Calculated properties

Crystal  Symmetry  Case  Functional  Result  experimental value
CsCl-type LiI  -  -  HSE06  computed band gap 3.03 eV  LiI (NaCl structure, Fm-3m): band gap 6.1 eV
zinc-blende CdS  F4̄3m  (001) biaxial strain, ε = -1.2%  PBEsol+D3  hole mass (harmonic mean over directions) 0.300 m_e; energy relative to the unstrained cell 1.042 meV/atom; mean in-plane stress, positive in tension -0.597 GPa  unstrained CdS (wurtzite, P63mc): hole mass 0.8 m_e
C16 Zr₂Ni  I4/mcm  constrained to the Zr₂Si lattice  r²SCAN  density of states within about 0.2 eV of the Fermi level 1.024 states/eV per atom; Drude plasma energy (mean over directions) 2.696 eV; Drude plasma energy (in the basal plane) 2.804 eV; Drude plasma energy (along c) 2.465 eV; resistivity times mean free path, ρλ (mean over directions) 17.38 10⁻¹⁶ Ω m²; resistivity times mean free path, ρλ (in the basal plane) 16.99 10⁻¹⁶ Ω m²  -
rock-salt BaS  Fm-3m  at 1 GPa  PBEsol  lattice constant a 6.288 Å; density 4.525 g/cm³; mean distance to the nearest neighbour 3.144 Å; shortest distance from Ba to its first shell of neighbours 3.144 Å; longest distance from Ba to its first shell of neighbours 3.144 Å; change in volume -2.019 %  BaS (NaCl type, Fm-3m) at ambient pressure: a = 6.385 Å; BaS (cubic, Fm-3m) at ambient pressure: density 4.3 g/cm³ (293 K)